The band of the skeletal bend at O bonded to C and Hf (mixed with the skeletal bend at Hf bonded to five O; rock of CH3 bonded to C; 2 modes per cell) at the reacting site after the step O-H* + Hf(OEt)4 → O-Hf(OEt)3* + EtOH on α-cristobalite SiO₂(101) slab bearing 4.9 single silanols (≡Si-OH) per square nanometer of surface (cell covering 1.6 square nanometres) was studied in r2SCAN+rVV10 (remark: such values missed their lab check in r2SCAN+rVV10; the product may have lower forms), where its harmonic vibrational frequency (intensity-weighted average) equals 437 cm^-1 and its ν̃_harm with H replaced by ²H equals 396 cm^-1.
A neutral Al atom on Si's site in hydrogen-terminated Si(001)-2×1 surface (calculated in a cell of 2.36 square nanometers) was studied in r2SCAN+rVV10, where its mean length of the Al atom's bonds to the host (in the top atomic layer) equals 2.53 Å, its mean length of the Al atom's bonds to the host (in the third atomic layer (between the dimer rows)) equals 2.46 Å, its mean length of the Al atom's bonds to the host (in the third atomic layer (under a dimer row)) equals 2.43 Å, its mean length of the Al atom's bonds to the host (in the fourth atomic layer (under a dimer row)) equals 2.41 Å, its mean length of the Al atom's bonds to the host (in the sixth atomic layer) equals 2.42 Å and its mean length of the Al atom's bonds to the host (in the top atomic layer, without that site's H) equals 2.41 Å.
the short-circuited V(110)/Pca2_1-ZrO₂(001)/V(110) heterostructure (8-cation-plane slab, vanadium in the bcc structure strained in plane to fit the ferroelectric, abrupt interfaces, no domain walls, polarization taken relative to the cubic CaF2-type phase) was studied in spin-polarized r2SCAN+rVV10 on geometries relaxed without spin (remark: the same calculation in HSE06 missed its lab check; a band edge is near the Fermi level in r2SCAN+rVV10, so carriers may spill into the film; electrons in the film probably pin an interface's barrier), where its n-type Schottky barrier with polarisation pointing towards the interface equals 0.27 eV.
the aqueous oxidation of the Si-H bond of SiH(NH2)2-H (a cluster model of hydrogen-rich nitride or polysilazane) by H2O2 (3 further explicit waters, etchant at 1 mol/L, multistep oxidation) was studied in PBE0-D3(BJ)/SMD//B3LYP-D4 (remark: this method missed its lab check), where its free energy of the pre-reaction complex with respect to the isolated reactants at 25 °C equals 12.4 kJ/mol, its ΔG_TS1 vs. isolated reactants (Si–O bond making plus 2 H transfers, T = 25 °C) equals 54.6 kJ/mol, its ΔG of the first intermediate (adduct) vs. separated reactants at 25 °C equals 42.3 kJ/mol, its ΔG(IM2) relative to isolated reactants (adduct, T = 25 °C) equals -13.0 kJ/mol, its ΔG(25 °C) for separated reactants → TS3 (H transfer accompanying Si–O formation) equals 40.7 kJ/mol and its Gibbs free energy change for forming the third intermediate (adduct) from the isolated reactants at 25 °C equals 21.4 kJ/mol.
Within DFT-HSE06, a Sc_{Hf}-V_{O} pair in HfZrO₄ (Pc) (O position, neighbour shell 2 Hf + 1 Zr averaging 2.11 Å, spin moment 1 μB at q = +2, 0 μB at q = +1) (remark: the host also self-traps holes; from an extrapolated curve; such barriers missed their lab check, and real ones can be far lower) is found to have a ΔEb for h⁺ capture (Marcus), initial charge state +1 of 0.13 eV.
Within DD-r2SCAN, the point defect C_{O} in HfO₂ (Pca2₁) (O site with 4 Hf ligands, mean bond length 2.18 Å, net spin moment 1 μB when the charge is -1 and 0 μB when it is -2) (remark: such values missed their lab check) is found to have a ΔE_rel at q = -1, initial geometry q = -2 of 1.08 eV, an electron–phonon coupling strength (Huang–Rhys factor) in charge state -1, from the geometry of charge state -2 of 33, an energy of the effective phonon mode at charge -1, 1D configuration coordinate for the -1/-2 transition of 27 meV, a ΔE_rel at q = -2, initial geometry q = -1 of 1.11 eV, an electron–phonon coupling strength (Huang–Rhys factor) in charge state -2, from the geometry of charge state -1 of 33 and an energy of the effective phonon mode at charge -2, 1D configuration coordinate for the -1/-2 transition of 28 meV.
Within r2SCAN molecular dynamics, the recoil ejection of S from the surface of initially clean Mo(110) with 4.8 S atoms added per nm² (outward normal impulse on an outermost sulfur atom bound to the surface via 3 molybdenum neighbors, 0.84 nm² simulation cell at 0 K) (remark: this method missed its lab check on differences between elements' cohesive energies) is found to have a recoil energy at the ejection threshold of 6.13 eV and a threshold recoil energy as a multiple of the removal energy without relaxation of 1.05.
B on C's site next to B on Si's site in 3C-SiC (F-43m) (3C polytype, charge -1, spin 1/2, about C3v symmetry, nucleus: Si with 4 C at 1.89 to 1.90 Å, 4.66 Å from the atom with the most spin, mean of 3 alike) was studied in r2SCAN on HSE06 geometries, where its local spin population from Voronoi analysis equals 0.020 electrons.
Within HSE06 at r2SCAN's lattice, a N_{P}-Hᵢ pair in 3C-GaP (charge +1, C3v symmetry, local vibrational mode: the 3rd highest of 4, 2-fold degenerate) is found to have a harmonic wavenumber for a supercell of 64 lattice sites with single-k-point sampling of 461 cm^-1.
Within DFT-HSE06, a F_{O}-La_{Zr} pair in ZrSiO₄ (I4₁/amd) (charge -1, spin 1/2, about Cs symmetry, nucleus: O with 1 Si at 1.60 Å, 1 Zr at 2.19 Å and 1 La at 2.32 Å, 2.19 Å from the atom with the most spin) (remark: this charge is never the stable one) is found to have a ¹⁷O isotropic hyperfine coupling constant of 2.28 MHz, an axial component of the ¹⁷O hyperfine tensor, (A∥ − A_iso)/2 of -0.59 MHz, an oxygen-17 quadrupole coupling constant (QCC) of -2.87 MHz, a quadrupole asymmetry parameter of 0.31, a local spin population from Voronoi analysis of 0.010 electrons and a p-projected spin magnetization within the atom's PAW sphere of -0.002 electrons.
Vacancy-mediated migration of tantalum in Nb₄N₃ (I4/mmm) (occupying the Nb lattice site, associated with a missing Nb atom) was studied in DFT-r2SCAN, where its Bader atomic charge of tantalum in the transition-state configuration equals 1.43 e, its magnetic moment of Ta at the transition state equals 0 μ_B, its relaxation volume ΔV_rel at the transition state equals -2.7 Å3, its nearest tantalum-nitrogen distance at the transition state equals 2.03 Å and its nearest tantalum-niobium distance at the transition state equals 2.57 Å.
Within transition-state theory on RPBE//r2SCAN+rVV10, the reaction CH3* + H* → CH4(g) (recombinative desorption) at neighbouring atoms of two dimers in one row (Ge-CH3 and Ge-H) on otherwise bare Ge(001)-(2×1) (cell cross-section 2.56 nm² parallel to the surface) (remark: r2SCAN+rVV10 missed its lab check on barriers) is found to have a log10 k (k in s⁻¹) at 300 °C of -8.7, a log10 k (k in s⁻¹) at 400 °C of -5.4 and a log10 k (k in s⁻¹) at 500 °C of -3.0.
RuF₃ on the Al/Ru-terminated (110) surface of RuAl was studied in optB88-vdW//rev-vdW-DF2 (remark: the same calculation in rev-vdW-DF2 missed its lab check), where its adsorbate binding energy (negative = attractive) equals -5.39 eV and its formation energy relative to Ru(s), HF(g) and H₂(g) equals -1.29 eV.
Within PBE0-D3(BJ)/SMD//B3LYP-D4, the aqueous cleavage of the Si-Ge bond of SiH2(GeH3)-GeH3 (a cluster model of SiGe) by HF (6 further explicit waters, etchant at 1 mol/L, associative path) (remark: this method missed its lab check) is found to have a free energy of the pre-reaction complex with respect to the isolated reactants at 25 °C of 27.7 kJ/mol, a G(TS1) − G(separated reactants) for Si–F formation at 25 °C of 72.1 kJ/mol, a ΔG of the first intermediate (adduct) vs. separated reactants at 25 °C of 68.6 kJ/mol, a Gibbs free energy of the second intermediate (bond cleaved, new group on the central atom) relative to the separated reactants at 25 °C of 93.6 kJ/mol and a relative Gibbs energy of the post-reaction complex (25 °C, separated reactants as zero) of -5.2 kJ/mol.
An O atom (bonded to 3 In; 3.84 Å from the defect) at interstitial H (charge -1; as H on metal; nearest metals In at 1.8 Å, In at 1.9 Å, In at 2.7 Å, In at 3.0 Å and Zn at 3.2 Å) in amorphous InGaZnO_x (In/Ga/Zn molar ratio 3/2/1) was studied in DFT-r2SCAN (remark: not checked against measurements; a learned potential made the glass; usually not the lowest form at this charge; without the cell's charged background, about 0.2 eV higher per unit of positive charge; with the core hole its sign may differ), where its O 1s BE shift (initial state only) vs. mean O BE of the defect-free film equals -0.01 eV and its defect-induced initial-state shift in the O 1s binding energy of the same atom equals 0.08 eV.
Within TASK, a V_O–H complex near the Si(001)/Si₄O₅N₂ interface (distance from interface 1 into the amorphous Si₄O₅N₂: 1.5 Å) (remark: one site in one model; shallow levels aren't counted; the passivant doesn't stay bonded at the defect) is found to have a ground-state charge state in the p-type limit (EF at the Si VBM) of 1 e and a q(EF = EC), Si of -1 e.
A Zn atom (bonded to 4 O; 3.69 Å from the defect) at an O vacancy (charge +2; the missing O was bonded to 1 In and 3 Zn; nearest metals Zn at 2.2 Å, Zn at 2.2 Å, In at 2.6 Å, Zn at 2.6 Å and Zn at 3.5 Å) in amorphous InZnO_x (In/Zn = 1/3) was studied in HSE06 on r2SCAN geometries (remark: such values missed their lab check; a learned potential made the glass), where its electric quadrupole interaction constant C_Q(⁶⁷Zn) equals -18.5 MHz.
Within DFT-r2SCAN, an O atom (bonded to 2 In and 1 Ga; 3.40 Å from the defect) at interstitial H (charge +1; as a hydroxyl; nearest metals Ga at 2.5 Å, Zn at 2.6 Å, Zn at 2.8 Å, In at 2.9 Å and In at 2.9 Å) in amorphous In-Ga-Zn oxide (In:Ga:Zn = 2:3:1) (remark: not checked against measurements; a learned potential made the glass; without the cell's charged background, about 0.2 eV higher per unit of positive charge; with the core hole its sign may differ) is found to have an O 1s BE shift (initial state only) vs. mean O BE of the defect-free film of -0.18 eV and a defect-induced initial-state shift in the O 1s binding energy of the same atom of 0.33 eV.
C on O's site next to La on Zr's site in monoclinic ZrO2 (P21/c) (charge 0, spin 1/2, on the O site with 4 Zr at a mean 2.21 Å, about C1 symmetry, nucleus: Zr with 6 O at 2.03 to 2.22 Å and 1 C at 2.54 Å, 2.54 Å from the atom with the most spin) was studied in r2SCAN on HSE06 geometries, where its quadrupole interaction constant eQV_zz/h for zirconium-91 equals -33.0 MHz and its local spin population from Voronoi analysis equals 0.059 electrons.
the reaction Cu(P(CH3)3)(Cp)* → Cu(P(CH3)3)* + (Cp)* on Al-terminated θ-CuAl2(001) precovered with 6.6 CH3 per nm² (1.83 nm² of surface per periodic cell) was studied in harmonic transition-state theory on rev-vdW-DF2 (remark: this method missed its lab check on clean surfaces' barriers; the saddle has no imaginary mode on a rigid slab; the surface itself rearranges; the layer rearranges into a higher form than its reference, and a lower one may exist; may be too fast, as any rise to the separated fragments isn't counted), where its log10(sr) at 300 °C, with sr the reactive sticking coefficient without blocking by the layer equals -6.2.
the gas-phase dissociative electron attachment e⁻ + Ni(NMe2)2 → Ni(NMe2)⁻ + NMe2 was studied in CCSD(T)//ωB97X-D3(BJ) (remark: not checked against measurements; a ground state's spin is unsure), where its thermochemical onset at 0 K equals 2.19 eV.
Within r2SCAN+rVV10, the 180-degree domain wall lying in (010) in ferroelectric Pca21 Hf₀.₈₃₃La₀.₀₈₃Ta₀.₀₈₃O₂ (tetragonal distortion pattern preserved across the wall, polar layers aligned, single random configuration of 216 sites) (remark: not checked against measurements) is found to have a domain wall formation energy per unit area of 302 mJ/m² and a mean wall-motion energy barrier, wall kept planar, one step, with O staying in its cation tetrahedron of 86 mJ/m².
an amorphous Al₂O₃/bixbyite In₂O₃(001) heterostructure containing a near-interface N_O center with extra H (in bixbyite In₂O₃, 2.5 Å from interface 1) was studied in TASK (remark: one site in one model; a metastable level in HSE06; the passivant doesn't stay bonded at the defect; includes a wider rearrangement of the stack; an unsure charge correction; its depth differs with its charge; the same calculation in HSE06 missed its lab check), where its charge-transition level (+5/+4) above the valence band edge of bixbyite In₂O₃ equals 1.56 eV and its charge-transition level (+4/+3) above the valence band edge of bixbyite In₂O₃ equals 1.54 eV.
P-substituted ZnSe (F-43m, 3.12% P occupancy on the Se site, 6.9×10²⁰ cm⁻³) (periodic neutral impurities, r2SCAN lattice of the undoped host, spin-orbit coupling neglected) was studied in HSE06 on r2SCAN geometries (remark: not checked against measurements), where its p/NA equals 1 and its theoretical band gap of the pristine host equals 2.381 eV.